First-principles data

hexagonal SrHOCl [P63mc, #186], +2.25% biaxial strain in the (11-20) plane | DFT (PBEsol) (remark: doubtful) | hole conductivity effective mass (directional harmonic mean) 1.774 m₀
ScAlN2 [Cm] | DFT-LDA | hole conductivity effective mass (directional harmonic mean) 0.330 m₀